Simulation summary

When C<sub>14</sub>H<sub>10</sub>Cl<sub>4</sub> in #4 is calculated with r2SCAN+rVV10, the 2p orbital population per C atom (occupied states) is 3.1, the 1s orbital population per H atom (occupied states) is 0.7, the H 1s-band center vs. VBM (occupied states) is -5.55 eV, the 3p orbital population per Cl atom (occupied states) is 5.1 and the Cl 3p-band center vs. VBM (occupied states) is -2.89 eV.
When Al<sub>2</sub>Ga<sub>9</sub>Mg<sub>3</sub> in #71 is calculated with r2SCAN, the ε″ (interband, 0.5 eV) is 151, the ε″ (interband, 0.75 eV) is 103, the ε″ (interband, 1 eV) is 59, the ε″ (interband, 1.25 eV) is 49, the ε″ (interband, 1.5 eV) is 50 and the ε″ (interband, 2 eV) is 37.